DFT results

We ran r2SCAN on HSE06 geometries on cobalt incorporated on the lanthanum sublattice (Co(La)) in hexagonal La2O3 (P-3m1) (charge -1, spin 3/2, about C3v symmetry, nucleus: La with 7 O at 2.33 to 2.81 Å, 3.3 Å from the atom with the most spin, mean of 3 alike) (remark: hardly checked against measurements for such a metal; the isotropic part lacks core polarization) and found that its isotropic hyperfine constant a_iso of ¹³⁹La is -0.41 MHz and its b(¹³⁹La) (A∥ = a_iso + 2b) is 0.25 MHz.